P42/nmc-phase ZrO2 containing Al on 12.5% of cation sites and compensating vacancies on 3.12% of O sites, with the dopants grouped on neighbouring sites, no applied stress or strain, modeled with a Zr28Al4O62 cell; r2SCAN+rVV10; mean Bader charge of Al: 2.59 e; mean Bader charge of Zr: 2.69 e; mean Bader charge of O: -1.38 e
zinc-blende-type Al0.67Sc0.33N alloyed with Ca and Ti at cation fractions of 2.08% and 2.08%, respectively, relaxed lattice parameters and positions (zero stress), one Al30Sc16TiCaN48 SQS, no configurational averaging; r2SCAN+rVV10; mean Bader charge of Al: 2.48 e; mean Bader charge of Sc: 1.86 e; mean Bader charge of Ca: 1.41 e; mean Bader charge of Ti: 2.02 e; mean Bader charge of N: -2.24 e
zinc-blende-type Al0.67Sc0.33N alloyed with Mg and Si at cation fractions of 8.33% and 8.33%, respectively, relaxed lattice parameters and positions (zero stress), one Al24Sc16Si4Mg4N48 SQS, no configurational averaging; r2SCAN+rVV10; mean Bader charge of Al: 2.48 e; mean Bader charge of Sc: 1.86 e; mean Bader charge of Mg: 1.69 e; mean Bader charge of Si: 3.12 e; mean Bader charge of N: -2.26 e
(Al, Cl)-codoped ZrO2 in the antipolar Pbca structure (6.25% cation and 3.12% anion substitution, respectively), relaxed lattice parameters and positions (zero stress), one Zr30Al2O62Cl2 SQS, no configurational averaging; r2SCAN+rVV10; mean Bader charge of Al: 2.58 e; mean Bader charge of Zr: 2.68 e; mean Bader charge of O: -1.35 e; mean Bader charge of Cl: -0.79 e
AlN in the flat-layer P6_3/mmc-type hexagonal structure (planarity imposed), cation sites 6.25% occupied by Si and 2.08% vacant for charge neutrality, -1% biaxial strain relative to the wurtzite phase's (0001) plane, one Al44Si3N48 SQS cell; r2SCAN+rVV10; mean Bader charge of Al: 2.53 e; mean Bader charge of Si: 3.20 e; mean Bader charge of N: -2.52 e
Ca+Ge co-substituted rocksalt AlN (cation-site fractions: 4.17% Ca, 4.17% Ge), relaxed lattice parameters and positions (zero stress), one Al44Ca2Ge2N48 SQS, no configurational averaging; r2SCAN+rVV10; mean Bader charge of Al: 2.54 e; mean Bader charge of Ge: 2.17 e; mean Bader charge of Ca: 1.36 e; mean Bader charge of N: -2.48 e